DFT results

Crystal  Space group  Case  Method  Result
AlVCl6  R-3, No. 148  -  DFT-PBEsol  energy of formation -1.34 eV/atom
WV2C2Si  P6_3/mmc, No. 194  -  DFT (LDA)  volume 10.8 Å³/atom
Mg2PbSiSb4  I-4  -1.6% biaxial strain in the (001) plane  DFT-PBEsol  volume 32.4 Å³/atom
MgIr3  Imm2, No. 44  at p = 6 GPa  DFT-PBEsol  density of states within about 0.2 eV of the Fermi level 0.451 states/eV per atom; mean Fermi velocity 5.693 10⁵ m/s